DFT results

* NiAuPb2 [P-3m1], ε_biax = -2.4% in the (10-10) plane: r²SCAN (remark: without LO-TO splitting) highest Γ-point phonon frequency 219 cm^-1
* WAs2 [C2/m], ε_biax = -1% in the (001) plane: SCAN electronic DOS in a window of about ±0.2 eV centered on the Fermi energy 0.307 states/eV per atom
* TiVC2 [R3m]: PBEsol θD from elastic constants 851.7 K
* CoPtCu10 [C2/m], external pressure of 1.5 GPa: WC net magnetic moment μ 0.1 μ_B/atom
* SrYScTe4 [P2/m], +0.8% biaxial strain in the (001) plane: PET-OMAD-S (machine-learned potential) (remark: without LO-TO splitting) highest Γ-point phonon frequency 216 cm^-1
* Sc2Ru2Al [Immm], ε_biax = -0.8% in the (001) plane: PET-OMat-S (machine-learned potential) lowest ω_opt(Γ) (< 0 if imaginary) 120.3 cm^-1
* Na2AlInH8 [Amm2]: PBEsol+D3(BJ) (remark: doubtful) directionally averaged hole effective mass (harmonic mean) 1.320 m₀
* Cu2Ga4As2SeS3 [C2]: r2SCAN+D3(BJ) electron band mass 0.10 m₀
* Zr2S3Se [P3m1]: GFN1-xTB (tight binding) (remark: doubtful: it relaxed to a cell whose proportions differ from the given one's by over 8%; without LO-TO splitting) highest Γ-point phonon frequency 331 cm^-1
* BaIr2Sb2 [I4/mmm]: r²SCAN electronic DOS in a window of about ±0.2 eV centered on the Fermi energy 0.514 states/eV per atom, Drude plasma energy ħω_p averaged over directions 3.888 eV, Drude plasma frequency for light polarized in the basal plane 3.693 eV, unscreened plasma frequency along c 4.252 eV, product of resistivity and electron mean free path, averaged over directions 17.99 10⁻¹⁶ Ω m², ab-plane ρ × λ 19.90 10⁻¹⁶ Ω m²
* D019 Fe3Ga: MS-B86bl net magnetic moment μ 1.7 μ_B/atom
* SrOF [C2/m]: LDA (remark: doubtful: it includes the strain energy of another functional's geometry) formation energy from the elements -3.2 eV/atom
* TiRh2Al3 [P4/mmm]: optB88-vdW atomic volume 14 Å³/atom
* NbRhCu4 [F-43m], external pressure of 3 GPa: r2SCAN-L electronic DOS in a window of about ±0.2 eV centered on the Fermi energy 0.315 states/eV per atom
* LaY2Al9 [R-3m]: HSE06 electronic DOS in a window of about ±0.4 eV centered on the Fermi energy 0.410 states/eV per atom
* Sn4SiGe3 [R3m]: PET-OMAD-S (machine-learned potential) lowest ω_opt(Γ) (< 0 if imaginary) 31.41 cm^-1